DFT results

orthorhombic K3PH6 (No. 36) by r2SCAN + SOC => valence-band spin splitting 0.00 meV, magnitude of the conduction-band spin splitting 0.00 meV
hexagonal RhAgS2 (No. 194) by r2SCAN + SOC => valence-band spin splitting 0.00 meV, spin-splitting parameter α of the valence band 0.00 eV Å, magnitude of the conduction-band spin splitting 0.00 meV, CB spin-splitting coefficient α 0.00 eV Å
MgV2O6 (C2/c) by r2SCAN + SOC => valence-band spin splitting 0.00 meV, spin-splitting parameter α of the valence band 0.00 eV Å, magnitude of the conduction-band spin splitting 0.00 meV, CB spin-splitting coefficient α 0.00 eV Å
monoclinic Zn3PBr2F (No. 6) by r2SCAN + SOC => valence-band spin splitting 0.00 meV, magnitude of the conduction-band spin splitting 0.00 meV, CB spin-splitting coefficient α 0.06 eV Å
C15H14Cl2N2O2 (P-1) by r2SCAN + SOC => valence-band spin splitting 0.00 meV, spin-splitting parameter α of the valence band 0.00 eV Å, magnitude of the conduction-band spin splitting 0.00 meV, CB spin-splitting coefficient α 0.00 eV Å
BiBO3 (P2/c) by r2SCAN + SOC => valence-band spin splitting 0.00 meV, spin-splitting parameter α of the valence band 0.00 eV Å, magnitude of the conduction-band spin splitting 0.00 meV, CB spin-splitting coefficient α 0.00 eV Å
triclinic C15H15F2NO3 (No. 2) by r2SCAN + SOC => valence-band spin splitting 0.00 meV, spin-splitting parameter α of the valence band 0.00 eV Å, magnitude of the conduction-band spin splitting 0.00 meV, CB spin-splitting coefficient α 0.00 eV Å
monoclinic Co3Ta2MgSb3 (No. 9) by r2SCAN + SOC => valence-band spin splitting 18 meV, magnitude of the conduction-band spin splitting 1 meV, CB spin-splitting coefficient α 0.07 eV Å
monoclinic LaKP4O12 (No. 4) by r2SCAN + SOC => valence-band spin splitting 4 meV, spin-splitting parameter α of the valence band 0.06 eV Å, magnitude of the conduction-band spin splitting 7 meV
triclinic W3ZnK4O12 (No. 2) by r2SCAN + SOC => valence-band spin splitting 0.00 meV, spin-splitting parameter α of the valence band 0.00 eV Å, magnitude of the conduction-band spin splitting 0.00 meV, CB spin-splitting coefficient α 0.00 eV Å
orthorhombic CuSbTe2 (No. 62) by r2SCAN + SOC => valence-band spin splitting 0.00 meV, spin-splitting parameter α of the valence band 0.00 eV Å, magnitude of the conduction-band spin splitting 0.00 meV, CB spin-splitting coefficient α 0.00 eV Å
monoclinic TaSrRbS4 (No. 11) by r2SCAN + SOC => valence-band spin splitting 0.00 meV, spin-splitting parameter α of the valence band 0.00 eV Å, magnitude of the conduction-band spin splitting 0.00 meV, CB spin-splitting coefficient α 0.00 eV Å